Simulation summary

| formula | space group | case | method | remark | result |
|---|---|---|---|---|---|
| gold(III) oxide | Fdd2 | neutral oxygen vacancy defect | r²SCAN | - | change of the net moment by a vacancy 0.00 μB |
| Ti3NiZn2 | P4mm | - | r²SCAN | - | density 6.29 g/cm³; energy above competing phases 44 meV/atom; cohesive energy 3.87 eV/atom; states at Fermi level 0.53 per eV per atom |
| TbIBr2 | C2/m | - | rev-vdW-DF2 | 4f moments left out | net magnetic moment 0.0 μB/atom |
| Nb2Te2Se(10-1) | P21/m | - | r2SCAN+rVV10 | - | surface energy 0.2 J/m2 |